At the r2SCAN+rVV10 level, an inhibitor layer of FC6H4NH2 (bound by FC6H4NH2 + OH* → C6H5NF* + H2O) on a-HfO2 (6.7 OH/nm²) (lateral cell area 1.19 nm², 0.8 molecules per square nanometre) (remark: one patch of a glass that a learned potential made) shows a highest occupied level of the slab (relative to vacuum) of -4.92 eV and a lowest unoccupied level of the slab (relative to vacuum) of -1.67 eV.

According to transition-state theory on HSE06-D3(BJ)//r2SCAN+rVV10, the reaction Mo(PhEt)2 → Mo(PhEt)* + PhEt (Mo(PhEt)2 = bis(ethylbenzene)molybdenum) on amorphous MoO3 surface bearing 4.1 OH groups per square nanometer, a model of the native oxide on Mo metal (supercell area 1.46 nm², p_gas = 10 Pa) (remark: r2SCAN+rVV10 missed its lab check on sticking probabilities; a lower path may exist; an upper limit; from a constrained structure, not a true saddle; one patch of a glass that a learned potential made; with estimated vibrations) has a Arrhenius activation energy of the reaction from the adsorbed state (250 °C) of 0.95 eV, a log10 of the rate constant of the reaction from the adsorbed state in s⁻¹ (250 °C) of 3.4 and a log10 of the reaction probability per collision (250 °C) of 0.0.

According to transition-state theory on rev-vdW-DF2//r2SCAN+rVV10, the reaction HfCp(NMe2)3 → Hf(C5H5)(NMe2)2* + NMe2* (with further changes of bonds; HfCp(NMe2)3 = (cyclopentadienyl)tris(dimethylamido)hafnium) on a-InGaZnO4 (6.9 OH/nm²) (supercell area 1.16 nm², p_gas = 10 Pa) (remark: this method missed its lab check on sticking probabilities; a lower path may exist; crowded by its periodic images; one patch of a glass that a learned potential made; the slab has a lower form; with estimated vibrations) has a log10 of the rate constant of the reaction from the adsorbed state in s⁻¹ (250 °C) of 3.8.

At the r2SCAN+rVV10 level, RuO4 adsorbed on a full inhibitor layer of 1-hexyne (bound by BuCCH → C6H9* + ½ H2; 5.6 per nm²) on clean (100)-oriented TiN surface (1.78 nm² periodic slab model) (remark: not checked against measurements; it binds more strongly between the inhibitors; its electronic state is in doubt; the adsorbed precursor is ionized, so this holds only at about one per cell) shows a molecular adsorption energy (negative if bound) of -0.82 eV.

According to r2SCAN+rVV10, the reaction O-H* + Si(OH)(OtBu)3 → O-Si(OH)(OtBu)2* + tBuOH (Si(OH)(OtBu)3 = tris(tert-butoxy)(hydroxy)silane) at a full inhibitor layer of (dimethylamino)trimethylsilane (bound by SiMe3(NMe2) + H* → SiC3H9* + C2H7N; 0.7 per nm²) on methylated amorphous SiO2 with 2.8 Si-CH3/nm² and 1.4 OH/nm² (model of SiOCH) (1.45 nm² periodic slab model) (remark: not checked against measurements; one patch of a glass that a learned potential made; the slab may have a lower form) has a transition-state energy (relative to the separated reactants) of 1.11 eV, an activation barrier (from the adsorbed state) of 2.05 eV, a shift of the transition-state energy by the inhibitor (inhibited less uninhibited surface, each at its best site) of 1.02 eV, a reaction energy (from the separated reactants to the adsorbed products) of -0.31 eV and a reaction energy (from the separated reactants to the separated products) of 0.04 eV.

According to transition-state theory on r2SCAN+rVV10, the reaction N-H* + HfCp(NMe2)3 → N-Hf(C5H5)(NMe2)2* + HNMe2 (HfCp(NMe2)3 = (cyclopentadienyl)tris(dimethylamido)hafnium) on (0001) face of beta-Si3N4 with a mixed termination of 6.0 Cl and 6.0 NH per square nanometre (supercell area 1.50 nm², p_gas = 10 Pa) (remark: this method missed its lab check on sticking probabilities; a higher saddle may lie on the way; an unconfirmed saddle; an upper limit; the final products' energy is unknown; the product isn't quite the equation's; with estimated vibrations) has a log10 of the net rate per site in s⁻¹, ignoring competing reactions (150 °C) of -40.1, a log10 of the net rate per site in s⁻¹, ignoring competing reactions (250 °C) of -33.7, a log10 of the net rate per site in s⁻¹, ignoring competing reactions (350 °C) of -29.3 and a log10 of the net rate per site in s⁻¹, ignoring competing reactions (450 °C) of -26.1.

According to r2SCAN+rVV10, the reaction Si-H* + MoOCl4 → Si-MoOCl3* + HCl on (110)-oriented silicon terminated with one hydrogen per topmost surface atom (1.25 nm² periodic slab model) (remark: this method missed its lab check on barriers; a lower path may exist; a spin crossing wasn't calculated; its electronic state is in doubt) has a transition-state energy (relative to the separated reactants) of 0.70 eV.

According to transition-state theory on r2SCAN+rVV10, the reaction C5H7N2* + H2 → IMe + H* at a full inhibitor layer of 1,3-dimethylimidazol-2-ylidene (bound by IMe → C5H7N2* + ½ H2; 3.8 per nm²) on bare Ru(0001) (1.57 nm² cell, gas at 10 Pa) (remark: this method missed its lab check on layers' densities and losses; a barrierless path may exist; the saddle may be that of another motion) has a Arrhenius activation energy of the reaction from the adsorbed state (250 °C) of 0.40 eV, a log10 of the prefactor of the reaction from the adsorbed state in s⁻¹ (250 °C) of 10.1, a log10 of the rate constant of the reaction from the adsorbed state in s⁻¹ (250 °C) of 6.2, a log10 of the reverse rate constant in s⁻¹ (250 °C) of 6.7 and a log10 of the reaction probability per collision (250 °C) of -10.7.